Computed values

formula & symmetry & case & method & average κL at 150 K (BTE, r2SCAN) [W/(m K)] & minimum over directions of the lattice thermal conductivity κl at 150 K from r2SCAN Boltzmann transport [W/(m K)] & ratio of maximum to minimum directional lattice thermal conductivity at 150 K from the Boltzmann transport equation with the r2SCAN functional & mean phonon Γ/ω at 150 K (r2SCAN BTE) [%] \\
\hline
Be4TeO7 & F-43m & temperature: 150 & Boltzmann equation in r2SCAN & 229.32 & 229.32 & 1.00 & 0.08 \\